| Formula | Space group | Functional | Compression modulus [GPa] | expt. |
|---|---|---|---|---|
| Li2FeW2O8 | P-1 | r²SCAN+U | 110 | - |
| YCo9Si2 | I41/amd | r²SCAN | 164 | - |
| Ta2N | P-3m1 | r²SCAN | 292 | Ta2N (phase not stated): bulk modulus = 360 GPa |
| Ho2CdH2 | I4/mmm | r²SCAN | 74 | - |
| Mg7Pd2Ga2 | C2/m | r²SCAN | 66 | - |
| Ti5GeSi2 | I4/mcm | r²SCAN | 138 | - |
| MgV2O5 | Cmcm | r²SCAN | 111 | - |
| Mg3WO6 | P21/c | r²SCAN | 155 | - |
| Nb5AlSn2 | I4/mcm | r²SCAN | 165 | - |
| HfMo2 | P63/mmc | r²SCAN+rVV10 | 208 | - |
| CsCd4P3 | P4/mmm | r²SCAN+rVV10 | 36 | - |
| In2Te2S | Cc | r²SCAN+rVV10 | 23 | - |
| DyIrGe | Pnma | r²SCAN | 148 | - |
| CaV2O5 | Pmmn | r²SCAN | 80 | - |
| Ag2InF6 | P321 | r²SCAN | 55 | - |
| NaPt5Be4 | Pmmm | r²SCAN | 81 | - |